Computed values

K2AgMgBr5 (space group Cmc21); r²SCAN+rVV10; zz component of the Ag electric-field-gradient tensor in its principal axis system 4.87 ×10²¹ V/m²; asymmetry parameter η of the Ag EFG tensor 0.68; zz component of the Mg electric-field-gradient tensor in its principal axis system -0.25 ×10²¹ V/m²; asymmetry parameter η of the Mg EFG tensor 0.27; unsigned quadrupole coupling constant (QCC) of Mg 1.22 MHz; Mg NQR frequency ν$_{NQR}$ (highest line) 0.362 MHz